Calculated properties

Crystal	System	Functional	Remark	Cl-S separation at the saddle point (bond broken in the reaction) [Å]	ω_imag at the TS, lower bound on its absolute value [cm⁻¹]
a-HfO2 surface, no adsorbates	etch step SOCl2(g) → Cl (on 1 Hf) + SOCl (on 1 Hf and 1 O) (SOCl2 breaking its S-Cl bond), simulation cell with a 1.19 nm² cross-section parallel to the surface	r2SCAN+rVV10	one patch of a glass that a learned potential made	2.35	72